Simulation summary

Compound & Space group & System & Theory & Remark & Result \\
\hline
Zr₂Fe₃Ge & P6₃/mmc & - & DFT (r2SCAN) & - & density 7.75 g/cm³; energy above competing phases 40 meV/atom; cohesive energy 5.27 eV/atom; states at Fermi level 0.45 per eV per atom \\
PdSnAs & P2₁/c & (010) surface & DFT (r2SCAN) & - & surface energy 0.93 J/m² \\
BaPdS₂ & Cmcm & wavelength: 430, thickness: 400, diameter: 20, bias: 0.8, gap: G0W0, bands: semilocal & G0W0 from r2SCAN, with r2SCAN's spin-orbit correction & - & calculated band gap in the photodiode 1.17 eV \\
BaMg2Si2O7 & C2/c & - & Boltzmann equation in the hybrid HSE06 & - & share of the lattice thermal conductivity that is tunnelling between modes at 300 K by the Boltzmann equation in HSE06 43.04 %; mean width of the phonons, as a share of their frequency, in HSE06 at 300 K 3.4 % \\
ZrVO₄ & P2/c & - & Boltzmann equation in r2SCAN & without scattering by spins & ratio of the best direction's lattice thermal conductivity to the worst's at 300 K by the Boltzmann equation in r2SCAN 1.71; lattice thermal conductivity in its worst direction at 300 K by the Boltzmann equation in r2SCAN 6.31 W/(m K); mean lattice thermal conductivity at 300 K by the Boltzmann equation in r2SCAN 8.77 W/(m K) \\
Hf2GaC & P63/mmc & - & the Boltzmann equation for a metal (on r2SCAN's electron-phonon coupling, with PBEsol's spin-orbit correction) & - & mean free path of electrons at 300 K in r2SCAN, with any correction for spin-orbit coupling 9.9 nm; phonon-limited resistivity at 300 K 19.63 μΩ cm; resistivity at 300 K of a square wire 8 nm wide in r2SCAN, with any correction for spin-orbit coupling 25.0 μΩ cm; Drude lifetime of the electrons at 300 K in r2SCAN, with any correction for spin-orbit coupling 14.2 fs; ratio of the highest to the lowest resistivity by direction in r2SCAN, with any correction for spin-orbit coupling 6.03; phonon-limited resistivity at 300 K along the best direction in r2SCAN, with any correction for spin-orbit coupling 14.17 μΩ cm \\
LuNb₂B₄ & Immm & - & DFT (r2SCAN) & - & density 8.59 g/cm³; energy above competing phases 37 meV/atom; cohesive energy 6.78 eV/atom; states at Fermi level 0.22 per eV per atom \\
BaY₂ZnO₅ & Pnma & - & hybrid DFT (HSE06) & - & formation energy -2.99 eV per atom \\
Hf2ZrSnN & Cmcm & - & DFT (r2SCAN) & - & net magnetic moment 0.00 μB per atom \\
NdW₆Se₈ & R-3 & - & r2SCAN+rVV10 & - & volume 20.7 Å³ per atom \\
LaMoO3 & Pnma & temperature: 300 & r2SCAN+U & - & share of the heat-carrying phonons' scattering that is by four-phonon collisions at 300 K by the Boltzmann equation in r2SCAN+U 8.1 %; free path beyond which half of the heat is carried at 300 K by the Boltzmann equation in r2SCAN+U 41.9 nm \\
Co₇Ge & Pmm2 & - & DFT (r2SCAN) & - & formation energy 0.03 eV per atom \\
Sr(NO3)2 & Pa-3 & - & DFT (r2SCAN) & - & net magnetic moment 0.00 μB per atom \\
ScNiGa2 & Cmcm & - & DFT (r2SCAN) & - & plasma energy in r2SCAN 4.14 eV; resistivity at 300 K of a square wire 8 nm wide in r2SCAN 24.9 μΩ cm; phonon-limited resistivity at 77 K by Ziman's formula in r2SCAN 2.80 μΩ cm; Drude lifetime of the electrons at 300 K in r2SCAN 14.6 fs; rise of the phonon-limited resistivity with temperature at 300 K in r2SCAN 0.367 % per K; ratio of the highest to the lowest resistivity by direction 1.76 \\
stannite-type Cu₂CdGeTe₄ & - & (110) surface & DFT (r2SCAN) & may be polar & surface energy 0.40 J/m² \\
Ho2Al3Si2 & C2/m & (111) surface & DFT (r2SCAN) & - & work function 4.18 eV \\
Cr3Rh7 & C2/m & (401) surface & DFT (r2SCAN) & - & surface energy 2.58 J/m² \\
Na₂MgTl & P6₃/mmc & - & DFT (r2SCAN) & - & density 3.99 g/cm³; energy above competing phases 32 meV/atom; cohesive energy 1.56 eV/atom; states at Fermi level 0.52 per eV per atom \\
α-Zn2V2O7 & C2/c & - & r2SCAN, of the electrons alone, at long wavelengths & - & birefringence 0.058; refractive index 2.037 \\
antiperovskite La3InO & Pm-3m & - & DFT (r2SCAN) & - & phonon-limited resistivity at 300 K along the best direction in r2SCAN, with any correction for spin-orbit coupling 26.64 μΩ cm \\
HgBeS₂ & I-42d & - & DFT (r2SCAN) & - & electronic permittivity by r2SCAN 6.67 \\
NiAlO₃ & P-1 & double counting: following, bands: r2scan, kelvin: 600, wavelength: 633 & r2SCAN+DMFT at 600 K with a U on the anions, paramagnetic, at long wavelengths & - & long-wave refractive index by DMFT 2.28 \\
CrB-type VB & Cmcm & - & DFT (r2SCAN) & - & spin polarisation of the current, negative for the minority spin 0.00 %; lowest plasma frequency of any direction 3.50 eV; highest plasma frequency of any direction 4.43 eV; resistivity times mean free path 13.5 10⁻¹⁶ Ω m²; resistivity times mean free path, along the best axis 11.9 10⁻¹⁶ Ω m²; resistivity times mean free path, along the worst axis 17.9 10⁻¹⁶ Ω m² \\
Li₄Cr₅Ti₃O₁₆ & P2/m & - & r2SCAN+U, Reuss's bound at 300 K & - & Reuss bulk modulus at 300 K by r2SCAN+U 131.8 GPa \\